{"formula": "an O vacancy with added Cl near the interface of amorphous SiO2 on amorphous InGaZnO4 (model 2)", "case": "1.7 Å into the amorphous SiO2 from interface 1", "xc": "hybrid DFT (HSE06)", "remark": "one site in one model; shallow levels aren't counted; a nearby site is lower; a lower state of another sort isn't counted", "q for E_VBM ≤ E_F ≤ E_CBM in a-InGaZnO4 [e]": 1}